- Sc2InGaO6 (P-3m1): DFT (PBE) electron effective mass 0.29 m0